- Cs3Fe2F9 [P63/mmc]: r2SCAN+U and HSE06 high-frequency dielectric constant 2.28, vibrational part of the static dielectric constant 4.51, refractive index 1.51, refractive index anisotropy (Δn) 0.010, electronic zero-frequency reflectivity R(0) 0.041, α_e 18.3 Å³ per formula unit
- niobium nitride (NbN) [I4_1md, tetragonal]: HSE06 high-frequency dielectric constant 20.3, refractive index 4.51, refractive index anisotropy (Δn) 0.128, electronic zero-frequency reflectivity R(0) 0.406, α_e 4.49 Å³ per formula unit
- SrLaO2(O2) [Cm]: HSE06 high-frequency dielectric constant 3.36, refractive index 1.83, refractive index anisotropy (Δn) 0.134, electronic zero-frequency reflectivity R(0) 0.087, α_e 10.5 Å³ per formula unit
- Cs4Ni3F10 [Cmce, orthorhombic]: HSE06 high-frequency dielectric constant 2.33, refractive index 1.53, refractive index anisotropy (Δn) 0.001, electronic zero-frequency reflectivity R(0) 0.043, α_e 22.4 Å³ per formula unit
- NiVF6 [P-1, triclinic]: HSE06 high-frequency dielectric constant 2.66, refractive index 1.63, refractive index anisotropy (Δn) 0.028, electronic zero-frequency reflectivity R(0) 0.057, α_e 8.16 Å³ per formula unit
- NiIrSbO6 [P4_2nm, tetragonal]: HSE06 high-frequency dielectric constant 6.75, refractive index 2.60, refractive index anisotropy (Δn) 0.140, electronic zero-frequency reflectivity R(0) 0.197, α_e 15.3 Å³ per formula unit
- Al2SbAs [I-42d]: HSE06 high-frequency dielectric constant 9.24, refractive index 3.04, refractive index anisotropy (Δn) 0.001, electronic zero-frequency reflectivity R(0) 0.255, α_e 18.0 Å³ per formula unit
- Ca2MnTiO6 [I4/m, tetragonal]: r2SCAN+U and HSE06 (remark: has imaginary modes) high-frequency dielectric constant 5.71, refractive index 2.39, refractive index anisotropy (Δn) 0.012, electronic zero-frequency reflectivity R(0) 0.168, α_e 15.7 Å³ per formula unit, highest polar LO phonon frequency 835 cm⁻¹
- MnInF5 [C2/c]: HSE06 high-frequency dielectric constant 2.18, refractive index 1.47, refractive index anisotropy (Δn) 0.028, electronic zero-frequency reflectivity R(0) 0.037, α_e 6.96 Å³ per formula unit
- β-silver metavanadate [Cm, monoclinic]: HSE06 high-frequency dielectric constant 5.21, refractive index 2.28, refractive index anisotropy (Δn) 0.136, electronic zero-frequency reflectivity R(0) 0.153, α_e 8.69 Å³ per formula unit
- VFeRuAl [F-43m, cubic]: HSE06 high-frequency dielectric constant 25.2, refractive index 5.02, refractive index anisotropy (Δn) 0.000, electronic zero-frequency reflectivity R(0) 0.446, α_e 10.5 Å³ per formula unit
- Lu3AlO6 [Cmc2_1, orthorhombic]: HSE06 high-frequency dielectric constant 3.58, refractive index 1.89, refractive index anisotropy (Δn) 0.018, electronic zero-frequency reflectivity R(0) 0.095, α_e 13.6 Å³ per formula unit
- Sr3P14 [P21/c]: r2SCAN high-frequency dielectric constant 7.12, vibrational part of the static dielectric constant 6.15, refractive index 2.67, refractive index anisotropy (Δn) 0.154, electronic zero-frequency reflectivity R(0) 0.207, α_e 64.9 Å³ per formula unit
- rhombohedral lanthanum gallate [R-3c, rhombohedral]: HSE06 high-frequency dielectric constant 4.34, refractive index 2.08, refractive index anisotropy (Δn) 0.045, electronic zero-frequency reflectivity R(0) 0.124, α_e 7.42 Å³ per formula unit
- Sr2ZrTe4 [Pbam, orthorhombic]: r2SCAN and r2SCAN+rVV10 (remark: has imaginary modes) high-frequency dielectric constant 8.71, refractive index 2.95, refractive index anisotropy (Δn) 0.489, electronic zero-frequency reflectivity R(0) 0.244, α_e 41.9 Å³ per formula unit, highest polar LO phonon frequency 211 cm⁻¹
- Sc3CrS6 [R-3, rhombohedral]: r2SCAN and HSE06 high-frequency dielectric constant 7.31, vibrational part of the static dielectric constant 9.63, refractive index 2.70, refractive index anisotropy (Δn) 0.014, electronic zero-frequency reflectivity R(0) 0.212, α_e 32.7 Å³ per formula unit